Simulation summary

monoclinic HfO$_{2}$, $\mathrm{Ba_{Hf}}$ defect
functional: PBE0
remark: the host may rearrange around Ba_Hf(0)
metastable (-/0) level relative to the valence band maximum: 2.01 eV